Compound; Case; Theory; Density of states within about 0.2 eV of the Fermi energy [states/eV per atom]
TiSi2-type TiGe2(0 0 1); film thickness 8.8 Å; LDA; 0.948